Computed values

Crystal & Space group & System & Functional & Remark & Result \\
\hline
InB$_{4}$Sb$_{5}$ (100) & Imm2 & film thickness 3.7 Å & HSE12 & doubtful: this k-mesh is coarse for a metal & EA 3.7 eV \\
Nb2Ni & I4/mcm & - & LDA & - & DOS within ~0.2 eV of E$_{F}$ 1.221 states/eV per atom \\
Sc6CN2 & C2/m & (100) surface, 6.9 Å film & HSE06 & doubtful: it includes the strain energy of another functional's geometry & surface energy per unit area 1.3 J/m2 \\
Zr$_{2}$TaSnSe$_{8}$ & Pm & 2D slab, 1 monolayer & rVV10 & - & cleavage energy E$_{cl}$ 0.4 J/m2 \\
KNbO3 & Amm2 & neutral Nb-on-K antisite, 30-atom cell & mTASK & doubtful: the moment doesn't fit the electron count, so bands are partly filled on this k-mesh & cell spin magnetic moment 0.815 μB; highest spin magnetic moment among all atomic sites 0.868 μB \\
Zr3CoPtNiAl3 & P3 & neutral O interstitial, 27-atom cell & r2SCAN+rVV10 & - & DOS within ~0.4 eV of E$_{F}$ 0.456 states/eV per atom \\
MgTiNi4 & F-43m & neutral Mg vacancy, 24-atom cell & r2SCAN & - & DOS within ~0.4 eV of E$_{F}$ 0.831 states/eV per atom \\
BaMg$_{6}$Ga$_{4}$ & P-6m2 & Va$_{Mg}$[0] (12-fold site), periodic cell with 33 atoms & PBEsol & - & DOS within ~0.4 eV of E$_{F}$ 0.340 states/eV per atom \\
RuAgO$_{4}$ (010) & P-1 & film thickness 9.6 Å & r2SCAN & - & vacuum work function 5.6 eV \\
Lu$_{2}$TlF$_{7}$ (100) & Cmmm & film thickness 13.7 Å & HISS & - & calculated bandgap 6.9 eV \\
Sr$_{7}$TaO$_{8}$ & I4/mmm & distant pair & MACE-MPA-0 (machine-learned potential) & - & E(pair) − E(isolated defects) 0.626 eV \\
NiAgCu$_{2}$ (11-20) & R3m & film thickness 3.9 Å & PBEsol & - & surface energy per unit area 1.7 J/m2 \\
Cd$_{2}$SnS$_{2}$Se (11-20) & P3m1 & film thickness 5.9 Å & SOGGA & doubtful: it includes the strain energy of another functional's geometry & surface energy per unit area 0.6 J/m2 \\
LiZrPtGa & F-43m & - & r2SCAN & - & formation energy -0.9 eV atom⁻¹ \\
RbVBr$_{3}$ & - & (10-10)-oriented film, thickness ≈ 13 Å, K substituted for the outermost Rb & HSE06 & - & calculated bandgap 3.1 eV \\
TaSn$_{2}$S$_{3}$Te$_{2}$Se & Cm & - & r2SCAN+D3(BJ) & - & average distance from Se to its 3 nearest neighbors 2.677 Å; average distance from Te to its 3 nearest neighbors 2.897 Å \\
CdZn$_{5}$Se$_{4}$S$_{2}$ & P31m & - & SevenNet-l3i5 (machine-learned potential) & - & B$_{0}$ 58 GPa \\
Y$_{2}$ScZn (110) & P4mm & film thickness 12.1 Å & HISS & - & DOS within ~0.2 eV of E$_{F}$ 0.909 states/eV per atom \\
Ni3Ag3Sn2 & Pmm2 & - & HISS & - & DOS within ~0.4 eV of E$_{F}$ 0.354 states/eV per atom \\
ZrNbNO$_{3}$ (100) & P2$_{1}$ & film thickness 5.0 Å & LDA (VWN) & doubtful: it includes the strain energy of another functional's geometry & surface energy per unit area 1.4 J/m2 \\
CaTi2O4-type MgAl$_{2}$O$_{4}$ & - & P$_{O}$ (next to 2 Al and 2 Mg), substitution level 1/40 & vdW-DF-cx & doubtful: it includes the strain energy of another functional's geometry & energy of substitution 9.7 eV \\
ScNbPd$_{14}$ & P4/mmm & Li$_{Pd}$ (site 2 of 5), substitution level 1/28 & r2SCAN+SOC & - & DOS within ~0.4 eV of E$_{F}$ 0.862 states/eV per atom \\
CdSn4Se5 & I4/m & (100) surface, 9.3 Å film & HSE06 & - & EA 3.6 eV \\
TiTaSb (100) & I4/mmm & film thickness 6.0 Å & r2SCAN+SOC & - & vacuum work function 4.2 eV \\
HfZr$_{2}$TaSe$_{8}$ & P2/m & S$_{Se}$ (site 3 of 4), substitution level 1/16 & rVV10 & - & DOS within ~0.4 eV of E$_{F}$ 0.329 states/eV per atom \\
ordered In$_{0.5}$Ga$_{0.5}$AlO$_{3}$ & R-3 & Cd$_{In}$, substitution level 1/4 & HSE06 & - & energy of substitution 3.8 eV \\
Fe$_{6}$Co (001) & I4/mmm & film thickness 9.8 Å & EAM (force field) & - & surface energy per unit area 1.7 J/m2 \\
AgAs$_{2}$ (001) & P2$_{1}$/c & film thickness 15.4 Å & sX-LDA & - & calculated bandgap 0.3 eV \\
ordered Mg$_{0.5}$Zn$_{0.5}$O & P-42$_{1}$m & Mg$_{Zn}$[0] (site 1 of 2), 32-atom supercell, referenced to the pure elements & r2SCAN & - & E$_{form}$ -2.4 eV \\
wolframite-type GaTaO$_{4}$ & - & H$_{O}$ (next to 2 Ga and 1 Ta), substitution level 1/16 & r2SCAN & - & cell spin magnetic moment 1 μB \\
MgSnAt$_{4}$ & - & Va$_{At}$[0] (next to 1 Mg and 2 Sn) in a sheet, periodic cell with 36 atoms & PBEsol & - & EA 4.0 eV \\
TiRu$_{3}$RhAl$_{3}$ (110) & P4mm & film thickness 4.2 Å & SevenNet-0 (machine-learned potential) & - & surface energy per unit area 1.8 J/m2 \\